Calculated properties

Within SCAN+rVV10, CoIr<sub>3</sub> intermetallic (space group Pm-3m) ((001) plane strained biaxially by +1.2%) is found to have an electronic density of states near the Fermi level (within about 0.2 eV) of 1.258 states/eV per atom, a mean Fermi velocity ⟨v<sub>F</sub>⟩ of 4.340 10⁵ m/s, a strain-induced change in total energy of 8.376 meV atom⁻¹ and a mean in-plane stress (negative in compression) of 8.144 GPa.